{"compound": "tetragonal As2CoO4", "space_group": "P42/m, tetragonal", "method": "r2SCAN+U", "rms thermal displacement of Co atoms parallel to c at 298 K [angstrom]": 0.071, "root-mean-square displacement of cobalt perpendicular to the c axis at 298 K [angstrom]": 0.091, "rms thermal displacement of As atoms parallel to c at 298 K [angstrom]": 0.085, "root-mean-square displacement of arsenic perpendicular to the c axis at 298 K [angstrom]": 0.093, "rms thermal displacement of O atoms parallel to c at 298 K [angstrom]": 0.083, "root-mean-square displacement of oxygen perpendicular to the c axis at 298 K [angstrom]": 0.116}